First-principles data

crystal & space group & case & functional & result \\
\hline
CB$_4$Cl$_6$O & R3m & - & rVV10 & lowest q = 0 optical phonon frequency ν$_{opt}$ (minus sign if imaginary) 32.57 cm-1 \\
PbCdSe$_2$ & Pmc2$_1$ & - & PBEsol & lowest q = 0 optical phonon frequency ν$_{opt}$ (minus sign if imaginary) 13.23 cm-1; relative permittivity ε$_r$ (electronic contribution, averaged over directions) 8.271; directionally averaged long-wavelength refractive index 2.876 \\
GaAl$_3$N$_3$As & P3m1 & - & PBEsol & lowest q = 0 optical phonon frequency ν$_{opt}$ (minus sign if imaginary) 57.41 cm-1 \\
CrZrWN$_3$ & P3m1 & - & PBEsol & lowest q = 0 optical phonon frequency ν$_{opt}$ (minus sign if imaginary) 117.3 cm-1 \\
Ti3SiC & Pm-3m & - & PET-OMat-S (machine-learned potential) & lowest q = 0 optical phonon frequency ν$_{opt}$ (minus sign if imaginary) 129.1 cm-1 \\
1T-NbSe$_2$ & - & uniaxial strain ∥ [1$\bar{1}$00]: +1.5% & rVV10 & lowest q = 0 optical phonon frequency ν$_{opt}$ (minus sign if imaginary) 139.9 cm-1 \\
Al2Se3 & R-3 & - & r2SCAN & lowest q = 0 optical phonon frequency ν$_{opt}$ (minus sign if imaginary) 108.7 cm-1; Tr(κ$_L$)/3 at 300 K 3.632 W m-1 K-1; lattice thermal conductivity κ$_⊥$ (normal to c) at 300 K 3.942 W m-1 K-1; c-axis κ$_{lat}$ at 300 K 3.013 W m-1 K-1; orientation-averaged phonon thermal conductivity at 300 K for isotopically pure material 3.662 W m-1 K-1 \\
Au3Ag4 & Immm & +2.4% uniaxial strain along [010] & r2SCAN & lowest q = 0 optical phonon frequency ν$_{opt}$ (minus sign if imaginary) 30.51 cm-1 \\